| compound | space group | system | method | result |
|---|---|---|---|---|
| CdTlNaF6 | Imm2 | ion: F, by: vacancy | the learned potential PET-MAD (on structures that it relaxed and DFT didn't) | MLIP energy barrier for fluorine migration via the vacancy mechanism 0.08 eV; Em(V_F) for 3D percolation (MLIP) 0.43 eV |
| BiOF | Fddd | ion: F, by: vacancy | the learned potential PET-MAD (on structures that it relaxed and DFT didn't) | MLIP energy barrier for fluorine migration via the vacancy mechanism 0.14 eV |
| Hg4OF6 | P63mc | ion: F, by: vacancy | the learned potential PET-MAD (on structures that it relaxed and DFT didn't) | MLIP energy barrier for fluorine migration via the vacancy mechanism 0.37 eV; Em(V_F) for 3D percolation (MLIP) 0.41 eV |